Relaxed structures from a DFT study of C on O's site next to Zr on Hf's site in HfO2 (Pca21); at a 4-fold site of O

They can include metastable forms, forms that only their symmetry keeps from distorting, and reference structures, such as a clean host or a free molecule. Many lattices were held, and may come from another functional. Learned potentials proposed many of the starting structures, and made any amorphous part.

A supercell with the defect (1 C, 31 Hf, 63 O and 1 Zr atoms, charge +1, net moment 1 μB), relaxed in r2SCAN:
96
Lattice="10.4922 0 0 0 5.0301 10.1176 5.2461 -10.0602 0" pbc="T T T"
Hf 5.413 -8.898 0.004
Hf 13.262 -6.198 0.016
Hf 2.807 -1.167 0.022
Hf 10.672 -8.875 0.056
Hf 8.04 -1.151 0.065
O 6.624 -5.234 1.169
O 9.251 -4.801 1.231
O 11.888 -5.204 1.258
O 4.021 -4.829 1.254
O 1.408 -0.18 1.258
O 4.027 0.204 1.284
O 9.274 0.201 1.262
O 6.653 -0.185 1.427
O 5.931 -7.9 1.818
O 11.195 -7.869 1.836
O 8.56 -7.169 1.785
O 13.795 -7.19 1.842
O 5.934 -2.864 1.816
O 11.225 -2.852 1.792
O 3.333 -2.141 1.851
O 8.582 -2.148 1.869
Hf 5.065 -6.2 2.507
Hf 10.309 -6.146 2.474
Hf 7.682 -3.859 2.485
Hf 12.958 -3.854 2.531
Hf 10.363 -1.148 2.494
Hf 2.446 1.197 2.524
Hf 5.057 -1.168 2.591
Hf 7.694 1.217 2.639
O 6.472 -5.248 3.746
O 11.736 -5.24 3.782
O 3.869 -4.832 3.783
O 9.105 -4.784 3.76
O 1.229 -0.197 3.793
O 3.771 0.201 3.811
O 9.157 0.19 3.789
O 15.017 -7.201 4.338
O 9.742 -7.079 4.259
O 9.927 -2.207 4.307
C 6.455 -0.277 4.263
O 7.163 -7.882 4.353
O 12.367 -7.87 4.398
O 7.225 -2.97 4.385
O 12.45 -2.914 4.37
O 4.541 -2.168 4.38
Hf 13.304 -6.182 5.048
Hf 8.013 -6.141 5.019
Hf 5.425 -3.868 5.049
Hf 8.256 -1.321 5.016
Hf 10.692 -3.921 5.062
Hf 2.758 -1.187 5.06
Hf 10.67 1.176 5.058
Zr 5.187 1.352 5.137
O 6.522 -0.282 5.709
O 6.632 -5.238 6.323
O 9.25 -4.849 6.321
O 14.509 -4.822 6.322
O 11.864 -0.205 6.326
O 9.238 0.19 6.329
O 11.871 -5.279 6.352
O 3.97 0.14 6.367
O 3.399 2.794 6.772
O 5.941 -2.872 6.882
O 11.17 -2.902 6.892
O 3.267 -2.198 6.9
O 8.568 -2.159 6.923
O 0.694 2.163 6.896
O 8.578 2.903 6.885
O 5.962 2.099 6.981
Hf 10.308 -6.202 7.621
Hf 15.568 -6.181 7.599
Hf 7.688 -3.869 7.596
Hf 12.917 -3.892 7.614
Hf 4.979 -1.254 7.61
Hf 10.338 -1.179 7.604
Hf 2.437 1.167 7.588
Hf 7.768 1.242 7.624
O 6.493 -0.201 8.631
O 9.12 0.2 8.848
O 11.71 -5.252 8.931
O 6.472 -5.223 8.856
O 9.09 -4.851 8.854
O 14.333 -4.836 8.863
O 11.724 -0.196 8.857
O 3.836 0.188 8.868
O 7.163 -2.869 9.405
O 12.417 -2.878 9.424
O 4.534 -2.159 9.42
O 9.809 -2.166 9.424
O 1.934 2.182 9.388
O 4.542 2.856 9.413
O 9.778 2.885 9.424
O 7.214 2.134 9.45
Hf 8.05 -1.178 10.077
Hf 5.419 1.15 10.07
Hf 10.677 1.195 10.108

A supercell with the defect (1 C, 31 Hf, 63 O and 1 Zr atoms, charge +1, net moment 1 μB), relaxed in HSE06:
96
Lattice="10.4922 0 0 0 5.0301 10.1176 5.2461 -10.0602 0" pbc="T T T"
Hf 5.416 -8.898 0.012
Hf 13.254 -6.204 0.032
Hf 10.675 -3.832 0
Hf 2.806 -1.173 0.027
Hf 10.671 -8.872 0.06
Hf 8.042 -1.148 0.073
O 6.637 -5.223 1.171
O 9.266 -4.814 1.24
O 11.898 -5.193 1.267
O 4.032 -4.842 1.262
O 1.42 -0.171 1.263
O 4.037 0.194 1.286
O 9.29 0.184 1.26
O 6.662 -0.174 1.424
O 5.942 -7.891 1.808
O 11.203 -7.856 1.818
O 8.571 -7.182 1.776
O 13.803 -7.201 1.837
O 5.942 -2.857 1.806
O 11.234 -2.839 1.78
O 3.343 -2.152 1.838
O 8.591 -2.158 1.855
Hf 5.065 -6.207 2.52
Hf 10.312 -6.151 2.489
Hf 7.683 -3.856 2.493
Hf 12.959 -3.848 2.542
Hf 10.368 -1.15 2.5
Hf 2.447 1.198 2.535
Hf 5.06 -1.172 2.59
Hf 7.688 1.22 2.647
O 6.462 -5.239 3.752
O 11.724 -5.225 3.79
O 3.857 -4.841 3.789
O 9.093 -4.797 3.768
O 1.222 -0.189 3.798
O 3.766 0.194 3.817
O 9.154 0.187 3.789
C 6.456 -0.267 4.243
O 7.152 -7.874 4.341
O 15.008 -7.21 4.332
O 9.731 -7.097 4.253
O 9.913 -2.215 4.295
O 12.355 -7.854 4.379
O 7.217 -2.96 4.372
O 12.44 -2.899 4.359
O 4.534 -2.176 4.365
Hf 8.013 -6.147 5.027
Hf 8.253 -1.319 5.01
Hf 13.302 -6.186 5.055
Hf 5.425 -3.86 5.056
Hf 10.689 -3.914 5.071
Hf 2.761 -1.188 5.068
Hf 10.668 1.177 5.066
Zr 5.188 1.346 5.141
O 6.53 -0.264 5.665
O 6.645 -5.225 6.327
O 9.261 -4.862 6.324
O 14.521 -4.83 6.326
O 11.874 -0.196 6.331
O 9.244 0.181 6.335
O 11.881 -5.266 6.355
O 3.983 0.132 6.376
O 3.409 2.779 6.761
O 5.946 -2.857 6.874
O 11.178 -2.89 6.881
O 3.273 -2.209 6.89
O 8.576 -2.172 6.902
O 0.704 2.174 6.885
O 8.587 2.897 6.873
O 5.977 2.109 6.962
Hf 10.308 -6.208 7.624
Hf 15.57 -6.183 7.603
Hf 7.689 -3.863 7.602
Hf 12.915 -3.889 7.62
Hf 4.968 -1.265 7.634
Hf 10.332 -1.181 7.608
Hf 2.436 1.168 7.596
Hf 7.771 1.263 7.657
O 6.472 -0.179 8.625
O 6.459 -5.213 8.86
O 11.699 -5.244 8.932
O 9.076 -4.866 8.854
O 14.322 -4.845 8.866
O 11.707 -0.187 8.863
O 3.816 0.173 8.881
O 9.106 0.186 8.859
O 7.151 -2.855 9.391
O 12.406 -2.87 9.414
O 4.52 -2.172 9.42
O 9.797 -2.182 9.409
O 7.202 2.148 9.447
O 1.923 2.191 9.378
O 4.533 2.841 9.399
O 9.764 2.867 9.404
Hf 8.054 -1.188 10.093
Hf 5.413 1.149 10.083

A supercell with the defect (1 C, 31 Hf, 63 O and 1 Zr atoms, charge +1, net moment 1 μB), relaxed in PBEsol:
96
Lattice="10.4922 0 0 0 5.0301 10.1176 5.2461 -10.0602 0" pbc="T T T"
Hf 5.415 -8.902 0.003
Hf 13.258 -6.202 0.021
Hf 2.81 -1.168 0.023
Hf 10.672 -8.877 0.052
Hf 8.042 -1.146 0.065
O 6.621 -5.237 1.174
O 9.249 -4.798 1.234
O 11.885 -5.202 1.263
O 4.02 -4.829 1.26
O 1.408 -0.179 1.262
O 4.026 0.208 1.291
O 9.273 0.203 1.267
O 6.651 -0.184 1.423
O 5.932 -7.902 1.816
O 11.194 -7.867 1.829
O 8.56 -7.166 1.783
O 13.791 -7.189 1.85
O 5.934 -2.864 1.811
O 11.227 -2.85 1.788
O 3.334 -2.138 1.853
O 8.582 -2.144 1.87
Hf 5.062 -6.202 2.507
Hf 10.307 -6.144 2.471
Hf 7.678 -3.859 2.481
Hf 12.958 -3.852 2.53
Hf 10.365 -1.145 2.491
Hf 2.446 1.197 2.523
Hf 5.063 -1.162 2.592
Hf 7.681 1.209 2.646
O 6.472 -5.247 3.751
O 11.737 -5.242 3.786
O 3.872 -4.828 3.789
O 9.105 -4.78 3.765
O 1.232 -0.198 3.798
O 3.773 0.207 3.82
O 9.162 0.192 3.793
C 6.453 -0.276 4.25
O 15.015 -7.2 4.34
O 9.742 -7.078 4.256
O 9.933 -2.207 4.3
O 7.161 -7.881 4.35
O 7.223 -2.968 4.381
O 12.453 -2.917 4.371
O 4.545 -2.162 4.381
O 7.112 2.187 4.403
Hf 13.304 -6.182 5.044
Hf 8.015 -6.138 5.017
Hf 5.426 -3.867 5.047
Hf 8.262 -1.321 5.006
Hf 10.693 -3.924 5.061
Hf 2.762 -1.186 5.06
Hf 10.673 1.175 5.057
Zr 5.183 1.353 5.135
O 6.516 -0.284 5.679
O 6.632 -5.238 6.328
O 9.248 -4.85 6.326
O 14.508 -4.82 6.327
O 11.865 -0.206 6.331
O 9.236 0.191 6.333
O 11.869 -5.283 6.356
O 3.974 0.139 6.374
O 3.402 2.79 6.765
O 5.942 -2.871 6.88
O 11.169 -2.905 6.889
O 3.265 -2.199 6.9
O 8.568 -2.158 6.915
O 0.695 2.162 6.896
O 8.577 2.908 6.883
O 5.961 2.091 6.98
Hf 10.307 -6.206 7.618
Hf 15.568 -6.179 7.597
Hf 7.688 -3.869 7.594
Hf 12.913 -3.896 7.611
Hf 4.972 -1.259 7.619
Hf 10.335 -1.178 7.6
Hf 2.437 1.165 7.587
Hf 7.77 1.25 7.632
O 6.492 -0.2 8.635
O 11.711 -5.256 8.932
O 6.474 -5.226 8.861
O 9.092 -4.851 8.858
O 14.335 -4.834 8.868
O 11.722 -0.199 8.863
O 3.832 0.185 8.877
O 9.121 0.2 8.853
O 7.16 -2.869 9.4
O 12.415 -2.881 9.42
O 4.529 -2.16 9.425
O 9.806 -2.166 9.419
O 1.934 2.181 9.386
O 4.541 2.854 9.41
O 9.776 2.885 9.42
O 7.215 2.133 9.453
Hf 8.05 -1.177 10.075
Hf 5.419 1.146 10.07
Hf 10.679 1.195 10.106

A supercell with the defect (1 C, 31 Hf, 63 O and 1 Zr atoms, charge +1, net moment 1 μB), relaxed in RPBE:
96
Lattice="10.4922 0 0 0 5.0301 10.1176 5.2461 -10.0602 0" pbc="T T T"
Hf 10.673 -8.879 0.047
Hf 13.267 -6.197 0.003
Hf 2.811 -1.163 0.014
Hf 8.039 -1.151 0.056
O 6.606 -5.253 1.162
O 11.873 -5.22 1.248
O 4.006 -4.813 1.244
O 9.233 -4.785 1.218
O 1.394 -0.192 1.25
O 4.014 0.219 1.281
O 9.253 0.223 1.261
O 6.641 -0.201 1.421
O 5.914 -7.919 1.838
O 8.542 -7.146 1.804
O 5.919 -2.88 1.828
O 11.209 -2.872 1.811
O 11.174 -7.894 1.866
O 13.775 -7.175 1.863
O 3.317 -2.121 1.873
O 8.565 -2.128 1.894
Hf 5.062 -6.198 2.493
Hf 10.305 -6.144 2.461
Hf 7.677 -3.863 2.472
Hf 12.958 -3.857 2.52
Hf 10.362 -1.145 2.482
Hf 2.446 1.197 2.513
Hf 5.063 -1.162 2.59
Hf 7.688 1.204 2.638
O 6.485 -5.261 3.737
O 11.754 -5.26 3.773
O 3.886 -4.818 3.775
O 9.121 -4.766 3.75
O 1.246 -0.209 3.784
O 3.792 0.22 3.805
O 9.17 0.199 3.785
O 9.767 -7.054 4.286
O 9.955 -2.191 4.323
C 6.459 -0.292 4.258
O 15.033 -7.184 4.357
O 7.237 -2.985 4.401
O 12.471 -2.938 4.392
O 4.556 -2.15 4.399
O 1.938 2.162 4.374
O 7.136 2.16 4.432
Hf 13.306 -6.18 5.038
Hf 8.014 -6.135 5.012
Hf 5.425 -3.872 5.039
Hf 8.263 -1.325 5.009
Hf 2.759 -1.183 5.049
Hf 10.674 1.175 5.048
Hf 10.696 -3.93 5.051
Zr 5.196 1.347 5.11
O 6.503 -0.312 5.709
O 6.616 -5.253 6.316
O 11.857 -5.298 6.346
O 9.235 -4.829 6.316
O 14.492 -4.806 6.316
O 11.851 -0.218 6.318
O 9.221 0.205 6.317
O 3.96 0.16 6.351
O 3.372 2.826 6.803
O 5.928 -2.89 6.898
O 11.153 -2.921 6.91
O 3.25 -2.175 6.921
O 8.547 -2.133 6.945
O 11.165 2.145 6.917
O 8.559 2.925 6.908
O 5.936 2.07 6.992
Hf 10.307 -6.204 7.611
Hf 15.568 -6.177 7.594
Hf 7.69 -3.871 7.588
Hf 12.915 -3.895 7.604
Hf 4.984 -1.242 7.59
Hf 10.339 -1.176 7.594
Hf 2.437 1.169 7.578
Hf 7.764 1.234 7.597
O 6.515 -0.224 8.625
O 6.49 -5.238 8.849
O 11.741 -0.211 8.849
O 9.137 0.22 8.834
O 11.724 -5.267 8.924
O 9.11 -4.831 8.851
O 14.347 -4.819 8.858
O 3.854 0.204 8.855
O 7.181 -2.889 9.426
O 12.433 -2.898 9.445
O 4.555 -2.136 9.433
O 9.827 -2.144 9.446
O 1.951 2.165 9.406
O 4.559 2.876 9.434
O 7.23 2.115 9.461
O 9.798 2.91 9.451
Hf 5.412 -3.868 10.111
Hf 8.048 -1.169 10.059
Hf 5.423 1.149 10.056
Hf 10.68 1.193 10.097
